1. first transition state in the aqueous cleavage of the In-O bond of In(OH)2(H2O)-OGa(OH)2(H2O) (a cluster model of an oxide of In, Ga, Zn or Sn, such as IGZO or ITO) by HCl, 3 further explicit waters, etchant at 1 mol/L, its parts already together, a path on which the metal first binds the new group; at this point: In-Cl forms: B3LYP-D4/C-PCM angle between the forming bond and the bond to the leaving group 80 degrees